transition-state theory on HSE06-D3(BJ)//r²SCAN+rVV10 run on a-SiO₂ with an OH site density of 4.1 sites/nm², reaction O-H* + Hf(NO3)4 → O-Hf(NO3)3* + HNO3 at a full inhibitor layer of acetic acid (bound by AcOH + OH* → C2H3O2* + H2O; 3.4 per nm²), less one molecule per cell,, 1.45 nm² slab cell, gas phase at 10 Pa (remark: not checked against measurements; one patch of a glass that a learned potential made; the slab has a lower form; with estimated vibrations) finished: Arrhenius activation energy of the reaction from the adsorbed state (250 °C) = 0.76 eV, log10 of the rate constant of the reaction from the adsorbed state in s⁻¹ (250 °C) = 5.8, log10 of the reverse rate constant in s⁻¹ (250 °C) = 12.8, log10 of the reaction probability per collision (250 °C) = -2.3
transition-state theory on r²SCAN+rVV10 run on non-crystalline Si₃N₄ with 4.3 surface NH₂ and 4.3 surface NH per square nanometer, reaction N-H* + MoO2Cl2 → N-MoO2Cl* + HCl at a full inhibitor layer of methanesulfonic acid (bound by MeSO3H + NH2* → CH3SO3* + NH3; 3.4 per nm²), 1.16 nm² slab cell, gas phase at 10 Pa (remark: not checked against measurements; its edge-sharing tetrahedra may be unusually reactive; one patch of a glass that a learned potential made; the slab has a lower form; with estimated vibrations) finished: Arrhenius activation energy of the reaction from the adsorbed state (400 °C) = 1.71 eV, log10 of the prefactor of the reaction from the adsorbed state in s⁻¹ (400 °C) = 13.2, log10 of the rate constant of the reaction from the adsorbed state in s⁻¹ (400 °C) = 0.4, log10 of the reverse rate constant in s⁻¹ (400 °C) = 6.1, log10 of the reaction probability per collision (400 °C) = -11.3
transition-state theory on optB88-vdW//r²SCAN+rVV10 run on bare copper(111), reaction [C4H9S]* + Hf(MeCp)2Me(OMe) → Me* + [C4H9S]Hf(MeCp)2(OMe)* (Hf(MeCp)2Me(OMe) = methoxo(methyl)bis(methylcyclopentadienyl)hafnium) at a full inhibitor layer of butanethiol (bound by BuSH → C4H9S* + ½ H2; 6.1 per nm²), 1.48 nm² slab cell, gas phase at 10 Pa (remark: not checked against measurements; a higher saddle may lie on the way; an inhibitor lifts off the surface, over an unknown barrier; from a constrained structure, not a true saddle; includes a rearrangement of the surface; the top may be a constrained point on the way into the layer; with estimated vibrations) finished: Arrhenius activation energy of the reaction from the adsorbed state (250 °C) = 2.02 eV, log10 of the rate constant of the reaction from the adsorbed state in s⁻¹ (250 °C) = -7.9, log10 of the forward rate per site in s⁻¹, ignoring the reverse reaction (250 °C) = -16.2
transition-state theory on r²SCAN+rVV10 run on bare W(110), reaction MoCl5 → MoCl4* + Cl* at a full inhibitor layer of benzotriazole (bound by benzotriazole → C6H5N3*; 2.0 per nm²), less one molecule per cell,, 1.48 nm² cell, gas at 10 Pa (remark: not checked against measurements; with estimated vibrations) finished: Arrhenius activation energy of the reaction from the adsorbed state (400 °C) = 0.36 eV, log10 of the prefactor of the reaction from the adsorbed state in s⁻¹ (400 °C) = 13.2, log10 of the rate constant of the reaction from the adsorbed state in s⁻¹ (400 °C) = 10.5, log10 of the reverse rate constant in s⁻¹ (400 °C) = 11.1, log10 of the forward rate per site in s⁻¹, ignoring the reverse reaction (400 °C) = 4.1
transition-state theory on rev-vdW-DF2//r²SCAN+rVV10 run on a-Al₂O₃ with an OH site density of 7.2 sites/nm², reaction [C6H13S]* + MoCl5 → Cl* + [C6H13S]MoCl4 at a full inhibitor layer of hexanethiol (bound by HexSH + OH* → C6H13S* + H2O; 4.5 per nm²), less one molecule per cell,, 1.11 nm² slab cell, gas phase at 10 Pa (remark: not checked against measurements; a higher saddle may lie on the way; from a constrained structure, not a true saddle; one patch of a glass that a learned potential made; the products lie above the transition state; the slab has a lower form; the top may be a constrained point on the way into the layer; with estimated vibrations) finished: Arrhenius activation energy of the reaction from the adsorbed state (400 °C) = 0.12 eV, log10 of the rate constant of the reaction from the adsorbed state in s⁻¹ (400 °C) = 9.4, log10 of the reaction probability per collision (400 °C) = -2.9
transition-state theory on ωB97M-V//r²SCAN+rVV10 run on a-HfO₂ with an OH site density of 6.7 sites/nm², reaction Ru(tmm)(CO)3 → Ru(tmm)(CO)2* + CO (Ru(tmm)(CO)3 = tricarbonyl(trimethylenemethane)ruthenium) at a full inhibitor layer of aniline (bound by aniline + OH* → C6H6N* + H2O; 4.2 per nm²), 1.19 nm² slab cell, gas phase at 10 Pa (remark: not checked against measurements; a surface atom is drawn up, over an unknown barrier; from a constrained structure, not a true saddle; one patch of a glass that a learned potential made; with estimated vibrations) finished: Arrhenius activation energy of the reaction from the adsorbed state (250 °C) = 3.28 eV, log10 of the rate constant of the reaction from the adsorbed state in s⁻¹ (250 °C) = -18.4, log10 of the reaction probability per collision (250 °C) = -31.9
transition-state theory on rev-vdW-DF2//r²SCAN+rVV10 run on bare ruthenium(0001), reaction Hf(NMe2)4 → C8H23HfN4* + H* (by C-H scission; Hf(NMe2)4 = tetrakis(dimethylamido)hafnium) at a full inhibitor layer of (dimethylamino)trimethylsilane (bound by SiMe3(NMe2) → SiC5H14N* + ½ H2; 1.9 per nm²), 1.57 nm² slab cell, gas phase at 10 Pa (remark: not checked against measurements; the inhibitors move aside, over an unknown barrier; with estimated vibrations) finished: Arrhenius activation energy of the reaction from the adsorbed state (250 °C) = 0.91 eV, log10 of the rate constant of the reaction from the adsorbed state in s⁻¹ (250 °C) = -0.2, log10 of the reverse rate constant in s⁻¹ (250 °C) = 7.3, log10 of the reaction probability per collision (250 °C) = -14.8
transition-state theory on optB88-vdW//r²SCAN+rVV10 run on bare molybdenum(110), reaction [C6H5N]H* + Mo(NMe2)4 → [C6H5N]Mo(NMe2)3* + HNMe2 (Mo(NMe2)4 = tetrakis(dimethylamido)molybdenum) at a full inhibitor layer of aniline (bound by aniline → C6H6N* + ½ H2; 2.6 per nm²), less one molecule per cell,, 1.54 nm² slab cell, gas phase at 10 Pa (remark: not checked against measurements; an unconfirmed saddle; its electronic state is in doubt; with estimated vibrations) finished: Arrhenius activation energy of the reaction from the adsorbed state (250 °C) = 0.21 eV, log10 of the rate constant of the reaction from the adsorbed state in s⁻¹ (250 °C) = 7.4